Computed values

compound  system  method  ΔE_vac relative to the adsorbate-free surface [eV]
SiO2(101) (α-cristobalite, single SiOH: 4.9 nm⁻²)  intact adsorbed AlMe2F, surface coverage 0.61 nm⁻²  r2SCAN on r2SCAN+rVV10 geometries  0.11